crystal; symmetry; case; method; remark; result
wurtzite AlN; P63mc; Ge on Al's site, charge -1, no free-carrier scattering, averaged over directions; r2SCAN + T-matrix and Boltzmann transport; "this method missed its lab check on dopants that give free carriers; the defect's scattering is probably a little low"; "phononic thermal conductivity at 300 K with 1 × 10¹⁷ defects per cubic centimeter 341 W/m-K; lattice thermal conductivity at 300 K for a defect concentration of 1 × 10¹⁸ cm⁻³ 323 W/m-K; lattice thermal conductivity κl (300 K, 1e19 defects/cm³) 246 W/m-K; lattice heat conductivity for 1 × 10²⁰ defects per cubic centimetre at 300 K 105 W/m-K; kL (300 K, defect conc. 1e21 cm⁻³) 29.9 W/m-K"
bare Mo(110); -; "reaction Mo(cht)(CO)3 → Mo(cht)(CO)3* (between the inhibitors; Mo(cht)(CO)3 = tricarbonyl(cycloheptatriene)molybdenum) at a full inhibitor layer of ethanol (bound by EtOH → C2H5O* + ½ H2; 5.9 per nm²), less one molecule per cell,, 1.54 nm² cell"; rev-vdW-DF2//r2SCAN+rVV10; "not checked against measurements; the inhibitors move aside, over an unknown barrier; the reference layer relaxed to a lower form"; reaction energy with the products still adsorbed, referenced to the separated reactants -3.58 eV
Si(OEt)4 adsorbed on bare Rh(111); -; coverage 1.01 per nm², intact; rev-vdW-DF2; -; shortest O-Rh bond length between adsorbate and surface 2.40 angstrom
amorphous In-Zn-O with In:Zn = 2:1; -; "O atom (bonded to 3 In; 2.58 Å from the defect) at an O vacancy holding one H (charge -1; as H on metal; the missing O was bonded to 3 In; nearest metals In at 1.5 Å, In at 2.1 Å, In at 2.4 Å, Zn at 2.4 Å and In at 3.6 Å)"; HSE06 on r2SCAN geometries; "such values missed their lab check; a learned potential made the glass; it may ionize in a larger cell; metals trap two of the electrons, and in HSE06 such forms are almost never as stable as charge +1; includes a lasting rearrangement of the glass"; ¹⁷O quadrupole coupling C_Q (eQV_zz/h) 4.90 MHz